First-principles data

According to r²SCAN, Ca6Sb2ON (Fm-3m) has a ratio of absorption cross-section to particle volume for a small sphere suspended in water at wavelengths of 400 to 700 nm of 4.3 μm²/μm³ and a ratio of absorption cross-section to particle volume for a small sphere suspended in water at wavelengths of 700 to 1350 nm of 13 μm²/μm³.
According to r²SCAN, the Zr-Ir compound ZrIr (Cmcm) has a mean Bader charge on zirconium atoms of 1.70 e and a mean Bader charge on iridium atoms of -1.70 e.